Calculated properties

| Compound | Symmetry | Case | Theory | Remark | Voronoi spin population of the atom [electrons] |
|---|---|---|---|---|---|
| diamond cubic elemental silicon | Fd-3m, no. 227 | C-vacancy complex (C_Si–Vac_Si), charge +1, spin 1/2, about C3v symmetry, nucleus: Si with 4 Si at 2.35 to 2.36 Å, 4.06 Å from the atom with the most spin, mean of 3 alike | r²SCAN on HSE06 geometries | sensitive to the k-mesh | 0.000 |